First-principles data

Experiment gives unstrained CoO (Fm-3m) an ordered moment of 3.8 μB (for Co, bulk). When rock-salt cobaltous oxide (space group Fm-3m) ((110) biaxial strain, ε = +1.6%) is calculated with HSE06 (remark: not the ground state), the largest spin moment on one atom is 2.706 μB.
We ran LDA (VWN) on Co1 Cr1 Rh1 Se4 (space group Cm) (up-up-down magnetic order) and found that its largest spin moment on one atom is 2.170 μB and its energy relative to the parallel start is 2.129 meV per Cr atom.
We ran LDA on O (oxygen) (space group R-3m) (at 1.5 GPa) and found that its largest spin moment on one atom is 0.613 μB.
We ran PBEsol on Cr3 Ir1 N1 (space group Pm-3m) and found that its largest spin moment on one atom is 0.000 μB, its Poisson's ratio (Hill average) is 0.261, its longitudinal speed of sound in a polycrystal is 7.150 km/s, its transverse speed of sound in a polycrystal is 4.069 km/s and its elastic Debye temperature is 610.7 K.